HSE06 on r2SCAN geometries run on InGaZnO4 (amorphous, low density, 4.75 g/cm³), O atom (bonded to 1 In, 1 Ga and 2 Zn; 3.23 Å from the defect) at an O vacancy (charge +2; the missing O was bonded to 1 In, 1 Ga and 2 Zn; nearest metals Zn at 2.0 Å, Ga at 2.1 Å, Zn at 2.1 Å, In at 2.9 Å and Zn at 3.1 Å) (remark: such values missed their lab check; a learned potential made the glass) finished: C_Q (e²qQ/h) of ¹⁷O = 3.91 MHz